Computed values

r2SCAN meta-GGA predicts that cubic Ag3ZrTe4 (P-43m, No. 215) has a bulk modulus B0 of 16 GPa. r2SCAN meta-GGA predicts that rhombohedral Zr8N5 (R-3m, No. 166) has a bulk modulus B0 of 186 GPa. r2SCAN meta-GGA gives monoclinic Ni2GaAs (P21/c, No. 14) a bulk modulus B0 of 140 GPa. r2SCAN meta-GGA predicts that D022 TaNi3 has a bulk modulus B0 of 244 GPa. r2SCAN+rVV10 gives monoclinic Mg3Se2S (Cc, No. 9) a bulk modulus B0 of 54 GPa. r2SCAN meta-GGA gives tetragonal Mg4Cu (I4/m, No. 87) a bulk modulus B0 of 48 GPa. r2SCAN meta-GGA predicts that ZrIrSb (F-43m) has a bulk modulus B0 of 162 GPa. r2SCAN+D4 gives monoclinic C6O3N6 (P21, No. 4) a bulk modulus B0 of 9 GPa. r2SCAN meta-GGA gives tetragonal Ti4NbC4 (I4/m, No. 87) a bulk modulus B0 of 222 GPa. r2SCAN meta-GGA predicts that tetragonal MgCoGe (P4/nmm, No. 129) has a bulk modulus B0 of 89 GPa. r2SCAN meta-GGA gives CaSc2O (R-3m) (no spin) a bulk modulus B0 of 61 GPa. r2SCAN meta-GGA gives trigonal Al2TiN3 (P-3m1, No. 164) a bulk modulus B0 of 279 GPa.